Simulation summary

Within r²SCAN+U+rVV10, hexagonal NiO2 (space group P63mc) is found to have an average partial charge on nickel by Bader partitioning of 1.54 e and an average partial charge on oxygen by Bader partitioning of -0.77 e.

rhombohedral Ho3ScO6 (space group R-3) was studied in DFT (r2SCAN), where its average partial charge on holmium by Bader partitioning equals 2.17 e, its average partial charge on scandium by Bader partitioning equals 2.09 e and its average partial charge on oxygen by Bader partitioning equals -1.43 e.

monoclinic Mg3Mo2O8(OH)2 (space group P21/c) was studied in DFT (r2SCAN), where its average partial charge on magnesium by Bader partitioning equals 1.77 e, its average partial charge on molybdenum by Bader partitioning equals 2.76 e, its average partial charge on oxygen by Bader partitioning equals -1.20 e and its average partial charge on hydrogen by Bader partitioning equals 0.60 e.

Within DFT (r2SCAN), orthorhombic NaCaTaO4 (space group Cmcm) is found to have an average partial charge on sodium by Bader partitioning of 0.88 e, an average partial charge on calcium by Bader partitioning of 1.64 e, an average partial charge on tantalum by Bader partitioning of 2.77 e and an average partial charge on oxygen by Bader partitioning of -1.32 e.

Within DFT (r2SCAN), hexagonal NbWRh6 (space group P-6m2) is found to have an average partial charge on niobium by Bader partitioning of 1.49 e, an average partial charge on tungsten by Bader partitioning of 1.09 e and an average partial charge on rhodium by Bader partitioning of -0.43 e.

Within DFT (r2SCAN), tetragonal WRu2P (space group P4/mmm) is found to have an average partial charge on tungsten by Bader partitioning of 0.60 e, an average partial charge on ruthenium by Bader partitioning of -0.26 e and an average partial charge on phosphorus by Bader partitioning of -0.08 e.

Sr5P9 (space group Fdd2) was studied in DFT (r2SCAN), where its average partial charge on strontium by Bader partitioning equals 1.45 e and its average partial charge on phosphorus by Bader partitioning equals -0.81 e.

tetragonal Ca2Mn2As2N (space group I4/mmm) was studied in DFT (r2SCAN), where its average partial charge on calcium by Bader partitioning equals 1.40 e, its average partial charge on manganese by Bader partitioning equals 1.12 e, its average partial charge on arsenic by Bader partitioning equals -1.67 e and its average partial charge on nitrogen by Bader partitioning equals -1.68 e.

Within r²SCAN+U, Pb2Ni(PO4)2 (space group P21/c) is found to have an average partial charge on lead by Bader partitioning of 1.52 e, an average partial charge on nickel by Bader partitioning of 1.41 e, an average partial charge on phosphorus by Bader partitioning of 3.86 e and an average partial charge on oxygen by Bader partitioning of -1.52 e.

tetragonal FeCrN2 (space group I-42d) was studied in DFT (r2SCAN), where its average partial charge on iron by Bader partitioning equals 1.32 e, its average partial charge on chromium by Bader partitioning equals 1.62 e and its average partial charge on nitrogen by Bader partitioning equals -1.47 e.

LaNi2Ir (space group R3m) was studied in DFT (r2SCAN), where its average partial charge on lanthanum by Bader partitioning equals 1.54 e, its average partial charge on nickel by Bader partitioning equals -0.23 e and its average partial charge on iridium by Bader partitioning equals -1.07 e.

Within r²SCAN+rVV10, monoclinic KYCuBr5 (space group C2/c) is found to have an average partial charge on potassium by Bader partitioning of 0.86 e, an average partial charge on yttrium by Bader partitioning of 2.08 e, an average partial charge on copper by Bader partitioning of 0.56 e and an average partial charge on bromine by Bader partitioning of -0.70 e.

Ti2O3 (space group Immm) was studied in r²SCAN+U, where its average partial charge on titanium by Bader partitioning equals 2.03 e and its average partial charge on oxygen by Bader partitioning equals -1.36 e.

cubic ScCoNiGa (space group F-43m) was studied in DFT (r2SCAN), where its average partial charge on scandium by Bader partitioning equals 1.48 e, its average partial charge on cobalt by Bader partitioning equals -0.52 e, its average partial charge on nickel by Bader partitioning equals -0.78 e and its average partial charge on gallium by Bader partitioning equals -0.17 e.

La3Ni3Si2 (space group Pnma) was studied in DFT (r2SCAN), where its average partial charge on lanthanum by Bader partitioning equals 1.23 e, its average partial charge on nickel by Bader partitioning equals -0.94 e and its average partial charge on silicon by Bader partitioning equals -0.45 e.

Within DFT (r2SCAN), Ca8H2As4O (space group I4/mmm) is found to have an average partial charge on calcium by Bader partitioning of 1.42 e, an average partial charge on hydrogen by Bader partitioning of -0.78 e, an average partial charge on arsenic by Bader partitioning of -2.07 e and an average partial charge on oxygen by Bader partitioning of -1.53 e.